Fe6BSi2 [P-62m] / r2SCAN+rVV10 / average volume per atom: 10.6 Å^3/atom